{"compound": "Sr₂KSbTe₄", "space_group": "No. 12", "method": "r2SCAN+rVV10", "mean atomic volume [A^3/atom]": 35.7}
{"compound": "ThAu2Pb", "space_group": "Fm-3m", "method": "linear response in PBEsol", "λep": 0.41}
{"compound": "VTi₂CaNaSiO₁₀", "space_group": "No. 5", "method": "r2SCAN", "remark": "without LO-TO splitting", "highest optical phonon frequency at Γ [1/cm]": 969}
{"compound": "Sb₂O₆S", "space_group": "No. 15", "method": "HSE06", "calculated smallest direct band-gap energy Eg,dir [eV]": 5.13}
{"compound": "K₂TeBr₂Cl₄", "space_group": "No. 87", "method": "r2SCAN+rVV10", "mean atomic volume [A^3/atom]": 29.6}
{"compound": "Li2ZnGa", "space_group": "F-43m", "method": "r2SCAN", "middle principal plasma frequency normalised by the highest": 1}
{"compound": "CaBa₅C₁₂O₁₂N₁₂", "space_group": "No. 155", "method": "r2SCAN+rVV10", "mean atomic volume [A^3/atom]": 12.9}
{"compound": "B2 CdSr", "method": "anisotropic Eliashberg theory in PBEsol", "Tc (aniso. Eliashberg) [K]": 0.0}